Computed values

Y3Mg3PtAl2 (P-62m) / r2SCAN / optical dielectric constant (real part, 633 nm) -7.6 / ε_2 at 633 nm 19
Ca4La2As3O2 (I4/mmm) / r2SCAN / optical dielectric constant (real part, 633 nm) 8.1 / ε_2 at 633 nm 1.9